DFT results

Formula & Space group & Theory & Enthalpy of formation [eV/atom] \\
\hline
trigonal PtNbS$_{2}$Se$_{2}$ & P$\bar{3}$m1 & optB88-vdW & -0.7 \\